We ran PBE0-D3(BJ)//ωB97X-D3(BJ) on the gas-phase dissociative electron attachment e⁻ + SbH2(NHMe) → SbH2 + NHMe⁻ (remark: not checked against measurements) and found that its 0 K thermochemical threshold energy is 1.94 eV.
When the reaction WClBr⁺(g) → WBr(g) + Cl⁺(g) is calculated with ωB97M-V//ωB97X-D3(BJ) (remark: not checked against measurements), the reaction energy for dissociation at 0 K is 9.55 eV.
We ran r2SCAN+rVV10//rev-vdW-DF2 on the reaction chd* → cyclo[CH2CHCHCHCHCH]* + H* on Si-terminated hexagonal MoSi2(10-11) (chd: 1,3-cyclohexadiene) (remark: the same calculation in rev-vdW-DF2 missed its lab check) and found that its forward barrier Ea,fwd, referenced to the adsorbed reactant is 1.22 eV and its saddle-point energy with respect to the gaseous reactant is -0.47 eV.
We ran harmonic transition-state theory on optB88-vdW//rev-vdW-DF2 on the reaction SiH2N(C(CH3)(NCH3))(CH3)* → SiHN(C(CH3)(NCH3))(CH3)* + H* on Ni/Si-terminated NiSi(111) (remark: the same calculation in rev-vdW-DF2 missed its lab check on barriers; the barrier may be too low, as DFT didn't follow the whole path) and found that its log10 k_fwd (s⁻¹) at 200 °C is 5.9, its log10 k_fwd (s⁻¹) at 300 °C is 7.4 and its log10 k_fwd (s⁻¹) at 400 °C is 8.5.
We ran scalar-relativistic r2SCAN on an isolated pair of neutral N and P atoms (lowest electronic state found) and found that its energy difference ΔE between the second-lowest and lowest electronic configurations found at a separation of 0.1 Å is 0.03 eV, its energy difference ΔE between the second-lowest and lowest electronic configurations found at a separation of 0.125 Å is 0.28 eV, its energy difference ΔE between the second-lowest and lowest electronic configurations found at a separation of 0.7 Å is 0.84 eV and its energy difference ΔE between the second-lowest and lowest electronic configurations found at a separation of 0.8 Å is 0.20 eV.
We ran HISS on a palladium-on-aluminum substitution in alpha-Al₂O₃ (R3̄c) (net spin 1 μB at charge -2 and 0 μB at charge -3) (remark: this method missed its lab check) and found that its (3−/2−) triple acceptor level above the valence band is 7.57 eV and its (3−/2−) triple acceptor level below the conduction band is 1.88 eV.
When the reaction RhCl(PF3)* → Rh(PF3)* + Cl* on Al/Rh-terminated RhAl(110) is calculated with RPBE//rev-vdW-DF2 (remark: this method puts whole depositions too far uphill), the reaction energy with each species adsorbed separately is 0.12 eV.
When a symmetric Σ9 (221)[11̄0] tilt boundary with S-for-Ni substitution in NiAl (CsCl prototype) (1.35 solute atoms per nm²) is calculated with RPBE (remark: not checked against measurements; a lower structure may exist), the ΔE_seg, most stable site, referenced to the like site in bulk NiAl (negative for binding) is -1.03 eV.